Computed values

Within r2SCAN meta-GGA, iron-site manganese (Mn_Fe) (site 1 of 2) in Fe2CoNiB4 (No. 6) (sublattice concentration 1/8) (remark: doubtful) is found to have a N(E) within ~0.4 eV of E_F of 0.447 states/eV per atom, a DOS spin polarization near E_F of -14.42 %, a total spin moment m_s of the cell of 9.603 μB and a maximum atom-resolved spin moment of 1.859 μB.

Cu2ZnPbS4 (I-4) was studied in TPSS (remark: doubtful: the average over energy may be far from the value at the Fermi level itself, and can even change the other way), where its N(E) within ~0.4 eV of E_F equals 0.340 states/eV per atom.

Within PBE+D3, a neutral In-on-Ga antisite in InGaNAs (R3m) (28-atom cell) is found to have a N(E) within ~0.4 eV of E_F of 0.295 states/eV per atom.

Within rVV10, WTiMo2Te8 (No. 8) is found to have a N(E) within ~0.4 eV of E_F of 0.417 states/eV per atom.

Within LAK, neutral hydrogen in an interstitial position (H_i) in TiN (supercell size: 32 atoms) is found to have a N(E) within ~0.4 eV of E_F of 0.393 states/eV per atom.

LaRu2P2 (No. 139) was studied in r2SCAN meta-GGA, where its N(E) within ~0.4 eV of E_F equals 0.471 states/eV per atom.

Within r2SCAN+D3(BJ), carbon-site boron (B_C) (site 2 of 2) in Si2CGe (No. 156) (25% B doping) is found to have a N(E) within ~0.4 eV of E_F of 0.146 states/eV per atom.

TaMo2SnSe8 (No. 187) was studied in GGA-PBE, where its N(E) within ~0.4 eV of E_F equals 0.369 states/eV per atom.

Platinum-site silver (Ag_Pt) in Pt2CuAl (No. 123) (sublattice concentration 1/16) was studied in DFT-LDA, where its N(E) within ~0.4 eV of E_F equals 0.199 states/eV per atom.

Pd2Si (No. 157) was studied in DFT-LDA, where its N(E) within ~0.4 eV of E_F equals 0.199 states/eV per atom.

As substituting for Si in SiGe (Iba2) (6.25% As) was studied in GFN1-xTB (tight binding), where its N(E) within ~0.4 eV of E_F equals 0.210 states/eV per atom.

Tin-site titanium (Ti_Sn) (site 2 of 3) in SnGe (No. 156) (sublattice concentration 1/12) was studied in r2SCAN meta-GGA, where its N(E) within ~0.4 eV of E_F equals 0.166 states/eV per atom.